DFT results

Within PBE, PdCoOSe (R3m) is found to have an energy of formation of -0.34 eV/atom.